Simulation summary

Formula; Symmetry; Case; Method; Result
lithium scandium palladium germanide (LiScPdGe); F4̄3m, cubic; substitutional Lu on the Sc site (Lu_Sc), with 25% lutetium; HSE06; "theoretical widest band gap in the vicinity of the Fermi level 0.730 eV; theoretical gap between the highest occupied and lowest unoccupied levels 0.730 eV"
bcc V; -; substitutional Sn (Sn_V), substitution level 1/32; PBEsol; substitution energy E_sub -0.4 eV